Compound	System	Theory	Remark	Result
clean TiN(100)	MoCl5 adsorbed on a full inhibitor layer of methanesulfonic acid (bound by MeSO3H → CH3SO3* + ½ H2; 5.6 per nm²), less one molecule per cell,, 1.78 nm² supercell	transition-state theory on rev-vdW-DF2//r2SCAN+rVV10	not checked against measurements; each molecule is taken to wait as the bound ion; the adsorbed precursor is ionized, so this holds only at about one per cell; with estimated vibrations	Arrhenius Ea for molecular desorption at 400 °C 0.95 eV; log10 of the rate constant for non-dissociative desorption in s⁻¹ at 250 °C 7.7; log10 of the rate constant for non-dissociative desorption in s⁻¹ at 400 °C 9.7; log10 of the rate constant for non-dissociative desorption in s⁻¹ at 550 °C 11.0
amorphous HfO2 with 6.7 OH per nm²	HfCl4 adsorbed on a full inhibitor layer of 1,2,4-triazole (bound by triazole + OH* → C2H2N3* + H2O; 4.2 per nm²), 1.19 nm² cell	transition-state theory on optB88-vdW//r2SCAN+rVV10	not checked against measurements; one patch of a glass that a learned potential made; with estimated vibrations	Arrhenius Ea for molecular desorption at 250 °C 1.43 eV; log10 of the rate constant for non-dissociative desorption in s⁻¹ at 150 °C 1.2; log10 of the rate constant for non-dissociative desorption in s⁻¹ at 250 °C 4.4; log10 of the rate constant for non-dissociative desorption in s⁻¹ at 350 °C 6.6
bare (110) face of tungsten	triisobutylaluminium adsorbed on a full inhibitor layer of aniline (bound by aniline → C6H6N* + ½ H2; 2.7 per nm²), less one molecule per cell,, 1.48 nm² supercell	transition-state theory on r2SCAN+rVV10	not checked against measurements; with estimated vibrations	Arrhenius Ea for molecular desorption at 250 °C 1.77 eV; log10 of the desorption prefactor of the molecularly adsorbed species in s⁻¹ at 250 °C 19.4; log10 of the rate constant for non-dissociative desorption in s⁻¹ at 150 °C -1.7; log10 of the rate constant for non-dissociative desorption in s⁻¹ at 250 °C 2.4; log10 of the rate constant for non-dissociative desorption in s⁻¹ at 350 °C 5.1
a-SiO2 with a surface OH coverage of 4.1 per nm²	HfCl4 adsorbed on a full inhibitor layer of (tert-butyl)(dimethylamino)dimethylsilane (bound by SiMe2(tBu)(NMe2) + H* → SiC6H15* + C2H7N; 2.1 per nm²), less one molecule per cell,, 1.45 nm² supercell	transition-state theory on rev-vdW-DF2//r2SCAN+rVV10	not checked against measurements; one patch of a glass that a learned potential made; the slab has a lower form; with estimated vibrations	Arrhenius Ea for molecular desorption at 250 °C 0.84 eV; log10 of the rate constant for non-dissociative desorption in s⁻¹ at 150 °C 8.0; log10 of the rate constant for non-dissociative desorption in s⁻¹ at 250 °C 9.9; log10 of the rate constant for non-dissociative desorption in s⁻¹ at 350 °C 11.2
bare (0001) face of ruthenium	dicobalt hexacarbonyl tert-butylacetylene adsorbed on a full inhibitor layer of aniline (bound by aniline → C6H6N* + ½ H2; 1.9 per nm²), less one molecule per cell,, 1.57 nm² supercell	transition-state theory on optB88-vdW//r2SCAN+rVV10	not checked against measurements; with estimated vibrations	Arrhenius Ea for molecular desorption at 250 °C 6.26 eV; log10 of the rate constant for non-dissociative desorption in s⁻¹ at 150 °C -52.0; log10 of the rate constant for non-dissociative desorption in s⁻¹ at 250 °C -37.7; log10 of the rate constant for non-dissociative desorption in s⁻¹ at 350 °C -28.0